Simulation summary

Task: estimate the PET-OMAD-S (machine-learned potential) result for Mg2CuPAs (space group P3m1, trigonal).
Answer: heat of formation -0.36 eV atom⁻¹

Q: What does GGA-PBE give for Sb4O4SeTe (space group C2/m)?
A: The mean bond length between the Sb site and its 4 nearest neighbours is 2.318 angstrom.

Q: What does AM05 give for YLuO3 (space group P3m1, trigonal) (ε_[0001] = +1.6%, uniaxial)?
A: The strain energy is 1.321 meV per atom and the stress along the uniaxial loading direction (positive for tension) is 2.183 GPa.

Task: estimate the HSE06@PBE result for CdZn2S2Te (space group Imm2, orthorhombic).
Answer: computed minimum direct band gap 1.366 eV